tetragonal ordered Cs0.5Rb0.5Cl (P4/mmm) | PBE | electron effective mass: 0.39 electron masses